Calculated properties

Ag<sub>2</sub>BiIn<sub>5</sub>Ni<sub>2</sub> (11-20) surface (space group No. 156), 6.8 Å film / r2SCAN meta-GGA / mean distance to the nearest neighbour: 2.596 Å / distance between the film's outermost nuclei: 5.511 Å / shortest distance between two atoms: 2.477 Å
Hf<sub>2</sub>NiPtSi<sub>2</sub> (11-20) surface (space group No. 160), 6.3 Å film / r2SCAN meta-GGA / mean distance to the nearest neighbour: 2.433 Å / distance between the film's outermost nuclei: 4.336 Å / shortest distance between two atoms: 2.345 Å
Hf<sub>3</sub>Se (010) surface (space group No. 63), 10.2 Å film / r2SCAN meta-GGA / mean distance to the nearest neighbour: 2.766 Å / distance between the film's outermost nuclei: 8.659 Å / shortest distance between two atoms: 2.697 Å
AlNiSc<sub>2</sub>, (110) film, about 9 Å thick, with Mg for the outermost Al / GGA-PBEsol / mean distance to the nearest neighbour: 2.653 Å / height between the outermost atoms: 7.337 Å / distance from a replaced site to the nearest atom of the rest of the film: 2.955 Å
Ba<sub>2</sub>O<sub>2</sub>SeTeZn<sub>2</sub> (11-20) surface (space group No. 156), 10.5 Å film / HSE06 hybrid DFT / mean distance to the nearest neighbour: 2.179 Å / distance between the film's outermost nuclei: 9.147 Å / shortest distance between two atoms: 1.837 Å
BMg (11-20) surface (space group No. 166), 4.7 Å film / r2SCAN meta-GGA / mean distance to the nearest neighbour: 2.037 Å / distance between the film's outermost nuclei: 3.564 Å / shortest distance between two atoms: 1.621 Å
nickel monoaluminide (NiAl) (space group No. 156), (11-20) facet, 5.4 Å film / GGA-PBEsol / mean distance to the nearest neighbour: 2.352 Å / distance between the film's outermost nuclei: 4.332 Å / shortest distance between two atoms: 2.326 Å
BiCl<sub>6</sub>CsMn (11-20) surface (space group No. 149), 13.7 Å film / HSE06 hybrid DFT / mean distance to the nearest neighbour: 2.614 Å / distance between the film's outermost nuclei: 13.28 Å / shortest distance between two atoms: 2.292 Å
CoCuNi<sub>2</sub> (11-20) surface (space group No. 166), 3.7 Å film / r2SCAN meta-GGA / mean distance to the nearest neighbour: 2.334 Å / distance between the film's outermost nuclei: 2.434 Å / shortest distance between two atoms: 2.191 Å
MgSc2Zn (space group Fm-3m), (110) surface, 4.8 Å film / r2SCAN meta-GGA / mean distance to the nearest neighbour: 2.822 Å / distance between the film's outermost nuclei: 3.515 Å / shortest distance between two atoms: 2.717 Å
Co<sub>2</sub>Y<sub>3</sub> (10-10) surface (space group No. 164), 11.9 Å film / GGA-PBEsol / mean distance to the nearest neighbour: 2.616 Å / distance between the film's outermost nuclei: 10.07 Å / shortest distance between two atoms: 2.437 Å
BaMnAs2O8 (space group C2/m), (110) surface, 8.9 Å film / HSE06 hybrid DFT (remark: not the ground state) / mean distance to the nearest neighbour: 1.738 Å / distance between the film's outermost nuclei: 6.886 Å / shortest distance between two atoms: 1.638 Å